First-principles data

Q: What does r2SCAN give for Mn6Fe3Co2Ni [Cm] (+1% biaxial strain in the (001) plane)?
A: The longest distance from Ni to its first shell of neighbours is 2.478 Å and the strain normal to the (001) plane is -0.817 %.

Task: estimate the LDA result for the lanthanum osmium zinc carbide LaOs₂Zn₂C [P4/mmm].
Answer: density of states within about 0.2 eV of the Fermi level 0.528 states/eV per atom

Q: What does LDA give for the hafnium nickel boride Hf₂Ni₆B [Fm-3m]?
A: The density of states within about 0.2 eV of the Fermi level is 0.720 states/eV per atom.

Q: What does rSCAN give for the potassium magnesium bismuth bromide KMgBiBr₆ [P312] (at a pressure of 3 GPa)?
A: The electron effective mass is 0.72 electron masses.

Task: estimate the MS1 result for NbSbO₅ [P4/nmm].
Answer: volume 14 Å³ per atom

Q: What does PBEsol give for CdZn₃Se₃Te [R3m]?
A: The volume is 25 Å³ per atom.

Q: What does optB88-vdW give for GaAl₃P₂Sb₂ [Amm2] (ε = -3% along [001], all other strain components zero)?
A: The hole mass (harmonic mean over directions) is 0.212 m_e.

Q: What does rev-vdW-DF2+SOC give for the vanadium telluride VTe₂ [P6₃mc] (at a pressure of 2 GPa) (remark: doubtful)?
A: The magnetic moment is 0.2 μB per atom.